Simulation summary

When MnVO4 [Imma, No. 74] is calculated with r2SCAN+DMFT at 600 K, paramagnetic, the maximum instantaneous local moment along a single axis (DMFT) is 3.89 Bohr magnetons and the largest PM-state long-lived site magnetic moment along one axis calculated with DMFT is 3.80 Bohr magnetons.
When RaCd2P2 [P-3m1, No. 164] is calculated with r2SCAN+rVV10, the crystallographic density Dx is 6.45 g cm⁻³, the decomposition energy (negative if stable) is -83 meV/atom and the atomisation energy per atom is 2.97 eV per atom.
We ran HSE on GeSi3 [P-4m2] and found that its net spin moment is 0.0 μB/atom.
When ordered CdTe0.8S0.2 [P3m1, No. 156] is calculated with r2SCAN+rVV10, the elastic shear modulus is 13 GPa and the Young's modulus E is 36 GPa.